Calculated properties

a rutile cell of 8 TiO2 formula units with 2 Ti replaced with Ga and 1 O atom removed ((101) film strained to lattice-match RuO2, minimum-energy configuration among those sampled, P1 space group, ideal rutile coordinate system) was studied in PBEsol (remark: not checked against measurements; for one orientation of the dopants; undoped rutile TiO2 comes out much too soft; includes local shifts around the defects), where its average a-axis polar displacement of titanium atoms equals 0.043 Å, its site-averaged Ti polar displacement δ_b equals 0.065 Å, its avg. Ti polar shift ∥ c equals 0.069 Å and its ionic contribution to the polarization based on formal charges equals 11.5 μC/cm2.

Within r²SCAN+rVV10, the etch step (*Ge)(*GeH)(*Si)Si(OH) + H2O(g) + H2O(g) → (*Ge)(*Si)Si(OH)2 + *GeH2 + H2O(g) (H2O breaking the Si-Ge dimer bond, with a second H2O as the proton's relay) on Si0.5Ge0.5(100), with OH on each dimer's Si and H on its Ge, on alternate sides of the row (at the Si that starts bonded to O at 1.66, Si at 2.36, Ge at 2.40 and Ge at 2.46 Å, whose 2.46 Å bond breaks, 1.22 nm² cell) (remark: one random arrangement of the alloy) is found to have a Si-O distance at the transition state (a bond that the reaction forms) of 1.73 Å, a O-H distance at the transition state (a bond that the reaction forms) of 1.10 Å, a Ge-H distance at the transition state (a bond that the reaction forms) of 2.40 Å, a O-H distance at the transition state (a bond that the reaction breaks, shorter of two) of 0.99 Å, a O-H distance at the transition state (a bond that the reaction breaks, longer of two) of 1.37 Å and a scissile Si–Ge bond length in the transition structure of 3.45 Å.

One N2 molecule in borophosphosilicate glass (Si28B6P4O75, B:P:Si = 3:2:14) (most favorable site in one cell, center to nearest glass atom 2.88 Å before insertion, shortest contact after insertion 2.84 Å for N–O) was studied in r²SCAN on r²SCAN+rVV10 geometries (remark: not checked against measurements; the glass is a bond-switching model), where its E_sol (vs. free gas, < 0 if bound) equals 0.00 eV.

An O vacancy defect adjacent to an O vacancy defect in monoclinic ZrO2 in P2_1/c (charge +1, spin 1/2, on the O site with 4 Zr at a mean 2.21 Å and the O site with 3 Zr at a mean 2.09 Å, about C1 symmetry, nucleus: Zr with 7 O at 2.06 to 2.27 Å, 3.41 Å from the atom with the most spin) was studied in HSE06 (remark: not checked against measurements), where its quadrupolar coupling constant of ⁹¹Zr equals -28.7 MHz and its η equals 0.33.

Within r2SCAN, N2 as a molecular interstitial in an amorphous oxide with cation composition In:Zn = 5:1 (charge 0, as an N2 molecule, with N bonded to In at 2.63 Å, and N bonded to In at 2.62 Å) (remark: a learned potential made the glass) is found to have a length of the N-N bond of 1.096 Å, a highest local vibrational mode frequency of the defect (harmonic, frozen host) of 2352 cm^-1 and a mean Bader charge on those nitrogen atoms of -0.06 e.

an isolated pair of neutral Ti and In atoms (lowest electronic state found, head-on collision, by centre-of-mass energy) was studied in scalar-relativistic CCSD(T) (remark: not checked against measurements), where its apsis of the collision at 1000 eV equals 0.605 Å and its apsis of the collision at 3000 eV equals 0.418 Å.

Within r²SCAN ΔSCF on r²SCAN+rVV10 geometries, a C atom (in C5H14InO; bonded to 3 H and C; one of 2 alike) of reacted InMe2(OiPr) (turned into C5H14InO (with H from the slab, on O)) on SiO2(101) (α-cristobalite, single SiOH: 4.9 nm⁻²) (0.61 nm⁻² coverage) (remark: not checked against measurements; other products may be lower) is found to have a core-level C 1s binding-energy shift (relative to C bonded to 3 H and C in gaseous InMe2(OiPr)) of 0.82 eV, an initial-state part of the C 1s shift (relative to C bonded to 3 H and C in gaseous InMe2(OiPr)) of 1.41 eV and a final-state (screening) part of the C 1s shift (relative to C bonded to 3 H and C in gaseous InMe2(OiPr)) of -0.59 eV.

The reaction [C5H13O2Si]* + Ru(tmm)(CO)3 → [C5H13O2Si]Ru(tmm)(CO)2* + CO (Ru(tmm)(CO)3 = tricarbonyl(trimethylenemethane)ruthenium) at a full inhibitor layer of trimethoxy(propyl)silane (bound by Si(nPr)(OMe)3 + H* → SiC5H13O2* + CH4O; 2.0 per nm²), less one molecule per cell, on amorphous TiO2 with 4.1 OH per nm² (1.46 nm² cell, gas at 10 Pa) was studied in transition-state theory on rev-vdW-DF2//r²SCAN+rVV10 (remark: not checked against measurements; one patch of a glass that a learned potential made; with estimated vibrations), where its log10 of the site-normalised net rate (s⁻¹) at 150 °C, parallel reactions not considered equals -18.3, its log10 of the site-normalised net rate (s⁻¹) at 250 °C, parallel reactions not considered equals -15.0 and its log10 of the site-normalised net rate (s⁻¹) at 350 °C, parallel reactions not considered equals -12.8.

A Mn-for-Si substitution in 3C-SiC (global-minimum configuration found for each charge state) was studied in DD-r²SCAN (remark: not checked against measurements), where its lowest principal value of the elastic dipole tensor for q = -1, E_F = E_VBM (positive = expansive) equals 2.7 eV, its median eigenvalue of P_ij for q = -1 and E_F = E_v (positive = lattice expansion) equals 10.0 eV and its largest eigenvalue of the defect force-dipole tensor at charge -1, with the Fermi level at the valence band edge (positive when the defect expands the lattice) equals 10.0 eV.

Within B2GP-PLYP-D3(BJ)//ωB97X-D3(BJ), gaseous Mo(CO)(CNMe) (name: carbonyl(methyl isocyanide)molybdenum) (remark: not checked against measurements; a ground state's spin is unsure) is found to have a first adiabatic ionization energy of 5.85 eV and an E(neutral) − E(anion) with both at the neutral equilibrium geometry of 0.75 eV.

Within DLPNO-CCSD(T)/CBS//B3LYP-D4 plus ωB97M-V/SMD solvation with no outer waters, the aqueous equilibrium [Au(H2O)2]⁺ + C6H4N3⁻ ⇌ [Au(C6H4N3)(H2O)] + H2O (ligand, in any protonation state: benzotriazole) (remark: the same calculation in ωB97M-V/SMD missed its lab check; the method's mean absolute error on like measurements is 9.5 log units) is found to have a log K for binding at 25 °C of 20.1.

Within r2SCAN, a Zn atom (bonded to 4 O; 2.92 Å from the defect) at an O vacancy (charge 0; the missing O was bonded to 1 In, 1 Ga and 2 Zn; nearest metals Ga at 1.7 Å, In at 1.8 Å, Zn at 1.9 Å, Zn at 2.8 Å and Zn at 2.9 Å) in amorphous In-Ga-Zn oxide (In:Ga:Zn = 5:1:6) (remark: not checked against measurements; a learned potential made the glass; with the core hole its sign may differ) is found to have an initial-state Zn 1s binding energy relative to the average for zinc in the defect-free film of 0.06 eV and an initial-state ΔBE(Zn 1s) vs. the same atom without the defect of 0.20 eV.